With r2SCAN, we obtain for Sr<sub>2</sub>RhCu<sub>3</sub>Sb<sub>4</sub> (P-4m2) a real part of the dielectric function at 633 nm of -3.6 and an imaginary part of the dielectric constant at a wavelength of 633 nm of 8.0.

Calculations on NbCuGe (I4/mmm) with r2SCAN yield a reflectivity at 450 nm of 46 %, a reflectivity at 550 nm of 51 %, a reflectivity at 633 nm of 53 % and a reflectivity at 650 nm of 53 %.

With r2SCAN, we obtain for DyGe2Rh2 (I4/mmm, No. 139) a formation energy from the elements of -0.96 eV/atom.

Calculations on Gd<sub>3</sub>BiO<sub>3</sub> (C2/m) with r2SCAN yield a bulk modulus B of 98 GPa.

With r2SCAN, we obtain for La<sub>2</sub>CuAuAl<sub>6</sub> (P4mm) a Cu–Al nearest-neighbor distance of 2.43 angstrom, an Au–Al nearest-neighbor distance of 2.52 angstrom and a La–Al nearest-neighbor distance of 3.21 angstrom.

With HSE06, we obtain for K<sub>2</sub>NaAlBi<sub>2</sub> (Ibam) a computed E<sub>g</sub>^dir of 1.10 eV, a computed band gap including spin-orbit coupling of 0.52 eV and a computed direct band gap with SOC of 0.52 eV.

With r²SCAN with spin–orbit coupling, we obtain for C<sub>3</sub>H<sub>5</sub>N<sub>5</sub>O<sub>2</sub> (C2/c) a valence-band spin splitting Δ<sub>v</sub> of 0.00 meV, a k-linear spin-splitting coefficient of the valence band of 0.00 eV Å, a CB spin splitting of 0.00 meV and a coefficient α of the linear-in-k spin splitting in the conduction band of 0.00 eV Å.

Calculations on Ca3SeF3 (R-3) with r2SCAN yield an n-type DOS effective mass of 2.3 m_0, an electron effective density of states (Nc) at 300 K of 8.8e+19 cm⁻³, an energy separation to the next conduction band of 0.50 eV, a m<sub>h</sub>* of 5.0 m_0, a m<sub>dh</sub>* of 12 m_0 and a N<sub>v</sub> at 300 K of 1.1e+21 cm⁻³.